{"compound": "pristine (001) facet of m-HfO2", "system": "surface Hf atom (bonded to 4 O, and to O and C of the adsorbate; 0.7 Å below the adsorbate-free surface's top heavy atom) beside reacted AlMe2(OiPr) (split into C4H10AlO (on Hf and O) and CH3 (on Hf)), coverage = 0.95/nm2", "method": "PBEsol ΔSCF on r2SCAN+rVV10 geometries", "remark": "its lab check passed, but had no case like this; the surface is metastable, as it has a lower form; its calibration, in a metal, may not carry over; other products may be lower; less sure for a transition metal in a compound", "Hf 4f7/2 binding energy (referenced to the vacuum level of the adsorbate-free surface, calibrated to one measured line) [eV]": 21.82}